DFT results

Calculations on PtSb (P21/m) with DFT (r2SCAN) yield an unscreened Drude plasma energy of 7.19 eV, a minimum unscreened plasma energy over polarizations of 6.22 eV, a lowest plasmon energy of 17.38 eV, a −Re(ε)/Im(ε) at a wavelength of 633 nm of 0.28, a solar absorptance of an opaque sample of 32 % and a visible transmittance T_vis at a film thickness of 10 nm of 20 %.